* Nb2PdSn (space group P21/m): r²SCAN plasma frequency 4.17 eV, rms Fermi velocity 4.68 ×10⁵ m/s, resistivity times mean free path 15.0 ×10⁻¹⁶ Ω m², lowest plasma frequency 2.47 eV, highest plasma frequency 5.12 eV, resistivity times mean free path along best axis 10.2 ×10⁻¹⁶ Ω m²
* Ca₅Zn₆ (space group Cmmm, no. 65): r²SCAN width of hyperbolic range 0.00 eV, mean interband ε2 from 800 to 2500 nm 31
* Pd5PtGa2 (space group Pbam): r²SCAN interband ε2 (0.5 eV) 32, interband ε2 (0.75 eV) 29, interband ε2 (1 eV) 26, interband ε2 (1.25 eV) 25, interband ε2 (1.5 eV) 26, interband ε2 (2 eV) 34
* Ca₂MgPd₃Sn₄ (space group P4̄m2, no. 115): r²SCAN formation energy -0.62 eV per atom
* Hf3Zr3FeGa2 (space group P-62m): r²SCAN quadrupole coupling size (Zr) 8.84 MHz, highest NQR line (Zr) 2.59 MHz, field gradient Vzz (Fe) 8.16 ×10²¹ V/m², field gradient's asymmetry (Fe) 0.01, field gradient Vzz (Ga) 9.77 ×10²¹ V/m², field gradient's asymmetry (Ga) 0.00
* La₅RuAg (space group C2/c, no. 15): r²SCAN mean Bader charge (La) 0.71 e, mean Bader charge (Ru) -1.95 e, mean Bader charge (Ag) -1.58 e
* ZrMn₄Si₂ (space group P4₂/mnm, no. 136): r²SCAN states at the Fermi level per eV per atom of its element (Zr 4d) 0.49, states at the Fermi level per eV per atom of its element (Mn 3d) 0.59, states at the Fermi level per eV per atom of its element (Si 3p) 0.14
* Mg3Ir2Si (space group Fd-3m), 193Ir Mössbauer spectrum: r²SCAN isomer shift against Ir metal (Ir) 0.30 mm/s
* Y₂CoIn (space group P4/mmm, no. 123): r²SCAN shear modulus 42.2 GPa, Young's modulus 105 GPa, Poisson ratio 0.24, density 6.29 g/cm³, hydrostatic bulk modulus 68.0 GPa, universal anisotropy index 0.41
* Nb2AlB6 (space group P6/mmm): r²SCAN states at the Fermi level per eV per atom of its element (Nb 4d) 0.67, states at the Fermi level per eV per atom of its element (Al 3p) 0.020, states at the Fermi level per eV per atom of its element (B 2p) 0.10
* MnGe₅Cl₁₂ (space group C2/m, no. 12): r2SCAN+U+rVV10 magnetic moment 0.28 μB per atom
* PdZrF₆ (space group R3̄, no. 148): GW (G0W0@r2SCAN) theoretical band gap 5.52 eV